Simulation summary

With PBEsol, we obtain for the (10-11) facet of rhombohedral Ca4Pt3 [R-3m] (8.3 Å thick) a vacuum work function of 2.5 eV.
With r²SCAN, we obtain for the (110) surface of HfAgZn [I4mm] (10.8 Å film) an electronic DOS in a window of about ±0.2 eV centered on the Fermi energy of 0.594 states/eV per atom.
With HISS, we obtain for orthorhombic BaSrHfS4 [Cmmm] a calculated band-gap energy of 1.9 eV.
With r2SCAN+D3(BJ), we obtain for V substituting for Mo in Nb2Mo2O11 [R-3m] (1 in 4) a length of lattice vector a of 5.634 angstrom, a c lattice constant of 24.83 angstrom, an average distance from the dopant site to its 4 nearest neighbors of 1.709 angstrom and a relative change in volume per atom of -1.366 %.
Calculations on Sb substituting for Bi (Sb_Bi) (site 2 of 2) in trigonal ordered Rb0.5K0.5SnBi [P3m1] (on 1 of 8 sublattice sites) with r2SCAN+SOC yield a substitution energy of -0.3 eV.
In experiments on CoPt (phase not stated), the Young's modulus is 196.13 GPa (tempered after quenching, partly ordered). Calculations on CoPt [P4/nmm] with MEAM (force field) yield an isotropic shear modulus μ (Hill approximation) of 77.11 GPa, an E_VRH of 208.2 GPa, an elastic stiffness coefficient c11 of 369.2 GPa, an elastic stiffness coefficient c12 of 178.8 GPa, an elastic stiffness coefficient c13 of 180.4 GPa and an elastic stiffness coefficient c33 of 285.2 GPa.
Calculations on Y4SnPTe2 [P2/m] with PBEsol yield an electronic DOS in a window of about ±0.4 eV centered on the Fermi energy of 0.318 states/eV per atom.
Calculations on the (001) surface of Si3C [Cmcm] (10.0 Å film) with MS-PBEl yield an electronic DOS in a window of about ±0.2 eV centered on the Fermi energy of 0.223 states/eV per atom.
Calculations on the (110) facet of perite (PbBiO2Cl) (5.1 Å thick) with PBEsol yield a surface energy of 0.4 J m-2.
Calculations on a neutral N antisite on the C site (N_C) in rhombohedral Ti3CrCN3 [R3m] (32-atom supercell, referenced to the pure elements) with HSE06 (remark: doubtful: it includes the strain energy of another functional's geometry) yield a defect formation energy of -1.6 eV.
With HISS+SOC, we obtain for the (101) surface of PtTe [P42/mmc] (3.4 Å film) an E_vac − E_VBM of 5.9 eV.
With LDA, we obtain for the (110) surface of AgZn4 [C2/m] (10.5 Å film) a calculated band-gap energy of 0.0 eV.
With HSEsol, we obtain for the (11-20) facet of trigonal TiTa6Nb2 [P-3m1] (6.9 Å thick) (remark: doubtful: it includes the strain energy of another functional's geometry) a surface energy of 2.6 J m-2.
With PBEsol, we obtain for orthorhombic FePd5Cu6 [Immm] a length of lattice vector a of 3.811 angstrom, a b-axis lattice constant of 7.040 angstrom, a c lattice constant of 11.48 angstrom, a crystallographic density D_x of 10.45 g/cm^3, a mean NN distance of 2.572 angstrom and a minimum interatomic distance of 2.543 angstrom.
With HISS, we obtain for the (10-10) facet of rhombohedral YNi4Ga2Al [R-3m] (5.8 Å thick) (remark: doubtful) an electronic DOS in a window of about ±0.2 eV centered on the Fermi energy of 0.429 states/eV per atom.
With PBEsol, we obtain for the (11-20) facet of rhombohedral CsScS2 [R3m] (5.7 Å thick) a conduction band minimum below the vacuum level of 2.4 eV.